GeBi2SeTe3 [Imm2, orthorhombic]; PBEsol; lowest optical phonon at the zone centre (negative if imaginary) -57.23 cm⁻¹
PdCo [R-3m, rhombohedral], -2.25% (0001) biaxial strain; PBEsol (remark: not the ground state); volume 12.4 Å³/atom